Simulation summary

crystal  system  theory  remark  electron affinity measured from the bulk E$_{C}$ to the mean of the two surface vacuum levels [eV]
freestanding HfO$_{2}$ membrane with (011) faces and 8 cation layers, derived from the monoclinic P21/c polymorph  relaxed in-plane lattice parameters, as-cut surface areas, clean surfaces  r2SCAN+rVV10  not checked against measurements; the k-mesh can miss a band edge  1.89